Calculated properties

formula & space group & case & functional & remark & result \\
\hline
ordered La$_{2}$AsTe$_{0.5}$S$_{0.5}$ & Imma, #74 & neutral Te vacancy, 32-atom simulation cell & GGA-PBEsol & - & density of states within about 0.4 eV of the Fermi level 0.510 states/eV per atom \\
BaMg$_{2}$PtAu & I4mm, #107 & - & GGA-PBEsol & without LO-TO splitting & highest zone-center phonon frequency 273 cm⁻¹ \\
ordered Sr$_{2}$PCl$_{0.5}$Br$_{0.5}$ & P2/m, #10 & - & LDA & doubtful: it includes the strain energy of another functional's geometry & formation energy -1.75 eV per atom \\
ordered Sn$_{0.1875}$Si$_{0.8125}$ & Cm, #8 & neutral Si vacancy (site 5 of 13), 32-atom simulation cell & r²SCAN & - & mean outward shift of the defect site's first shell of neighbours -0.617 Å; largest shift of a host atom 2.476 Å \\
RhAuCuZn & F$\bar{4}$3m, #216 & (110) surface plane, 4.3 Å thick film & r²SCAN+D3(BJ)+SOC & - & calculated band gap 0.00 eV \\
SrPd$_{2}$Au$_{4}$ & I4/mmm, #139 & (100) surface plane, 3.5 Å thick film & GGA-PBEsol & - & work function 5.51 eV \\
Ta$_{4}$SnC$_{2}$P & - & (11$\bar{2}$0) thin film, thickness t ≈ 8 Å (ordered-cell indices), Ge substitution at the outermost Sn sites & HSE03 & - & work function 4.20 eV \\
Ti$_{2}$Mo$_{2}$CN & Imm2, #44 & - & PET-MAD-S 1.6 (machine-learned potential) & - & lowest optical phonon at the zone centre (negative if imaginary) 178.7 cm⁻¹ \\
MgYAu$_{2}$ & Fm$\bar{3}$m, #225 & Cd on the Mg site, on 1 of 8 sublattice sites & HSE12s & - & density of states within about 0.4 eV of the Fermi level 0.470 states/eV per atom \\
LiTlSe$_{2}$ & I$\bar{4}$2d, #122 & (110) surface plane, 10.5 Å thick film & HSE & - & calculated smallest direct gap 2.063 eV \\
HfIrIn & P$\bar{6}$2m, #189 & (10$\bar{1}$0) surface plane, 15.5 Å thick film & r²SCAN & - & density of states within about 0.2 eV of the Fermi level 0.436 states/eV per atom \\
TiVO3 & R-3 & - & N12 & - & largest spin moment on one atom 1.892 μB \\